the reaction N2H4* → NH2NH* + H* on Ru(10-15) precovered with 5.9 C2H5 per nm², 1.35 nm² cell
functional: harmonic transition-state theory on RPBE//rev-vdW-DF2
remark: the layer has a lower arrangement that the search missed; the barrier may be too high, as the path starts above the reactants' lowest state; the search may have missed a lower arrangement of the layer; the reactant is unbound in this method, so this means little
log10 of the forward rate constant in s⁻¹ (200 °C): 1.4
log10 of the forward rate constant in s⁻¹ (300 °C): 3.3
log10 of the forward rate constant in s⁻¹ (400 °C): 4.6